r2SCAN predicts that Pd2NiGe4 in R-3m has an atomic volume of 16.4 Å³ per atom.
rVV10 predicts that a neutral Se interstitial in NbMo3Se6Te2 in P3m1 (36-atom cell, from the pure elements) has a ΔEf of 1.44 eV.
HSE06 gives Zr5Al2Sb in Fmmm (remark: doubtful: the average over energy may be far from the value at the Fermi level itself, and can even change the other way) a DOS near EF (about ±0.4 eV) of 0.790 states/eV per atom.
HSE06 predicts that Ir substituting for Ta in Ba3SrTa2O9 in P-3m1 (1 in 4) has a calculated maximum bandgap in the neighbourhood of the Fermi energy of 2.002 eV, a calculated HOMO-LUMO energy gap ΔEHL of 1.281 eV, a net μ_spin per cell of 2 Bohr magnetons and a largest local magnetic moment (spin contribution) of 1.013 Bohr magnetons.
CHGNet 0.3.0 (machine-learned potential) gives NbVO5 in P2_1/m an isotropic shear modulus μ (Hill approximation) of 25.58 GPa, a Young's modulus E in the Hill approximation of 70.82 GPa, a Poisson's ratio (Hill) of 0.384, a polycrystalline longitudinal sound velocity of 5.943 km s⁻¹, a speed of sound (shear waves, polycrystal) of 2.576 km s⁻¹ and a Debye temperature from elastic wave velocities of 361.4 K.
r2SCAN predicts that magnesium incorporated on the zinc sublattice (Mg(Zn)) in ZnV2O4 in I4_1/amd (1 in 4) (remark: not the ground state; doubtful: the cells may differ in a second way, such as a distortion that only some of them made, so their differences needn't come from the stated change) has a DOS near EF (about ±0.4 eV) of 0.469 states/eV per atom.
MACE-MPA-0 (machine-learned potential) predicts that a neutral S vacancy in RbAuCdS2 in Pcca (40-atom cell, from the pure elements) has a ΔEf of 2.01 eV.
HSE06 gives Ti2Si3Nb2C7 in Cm a DOS near EF (about ±0.4 eV) of 0.199 states/eV per atom.